compound  symmetry  system  functional  result
FeTi2Si2  P4/mbm, no. 127  +1% biaxial strain in the (100) plane  PBEsol+DMFT  calculated energy gap 0.00 eV
Pd6S  R-3m, no. 166  -  DFT (PBEsol)  cell volume per atom 14.5 Å³ per atom
CdHfN2  P3m1, no. 156  -  DFT (PBEsol)  lowest optical-branch frequency at the BZ center (negative for an imaginary mode) 63.52 cm^-1
HfIr5Al4  P4/mmm, no. 123  +2.25% uniaxial strain along [001], other dimensions held  hybrid DFT (HSE06)  calculated energy gap 0.00 eV
In3Ga4P6As  Cm, no. 8  -2.25% biaxial strain in the (100) plane, other dimensions held  DFT (PBEsol)  me* 0.09 m_e
Mn2Co3Ge  P-3m1, no. 164  -  WC  magnetic moment per atom 1.50 μB/atom
β-TaNO  P21/c, no. 14  +1.5% shear strain between [001] and [010]  PET-OMat-S (machine-learned potential)  strain energy 0.830 meV per atom; shear component of the stress tensor 1.624 GPa
Pd2CuGa  P4/mmm  -1.6% biaxial strain in the (001) plane  DFT (r2SCAN)  cell volume per atom 13.6 Å³ per atom
HfZrCdC  Amm2, no. 38  -  DFT (r2SCAN)  cell volume per atom 17.4 Å³ per atom
TlPbBr3  Pnma, no. 62  -  SevenNet-0 (machine-learned potential)  lowest optical-branch frequency at the BZ center (negative for an imaginary mode) 12.30 cm^-1
rocksaline MgWN2  -  -  MS2  reciprocal of the direction-averaged inverse hole effective mass 0.380 m_e
C6Cl4O6Ru2  C2/m, no. 12  at 2 GPa  hybrid DFT (HSE06)  calculated lowest direct bandgap 3.961 eV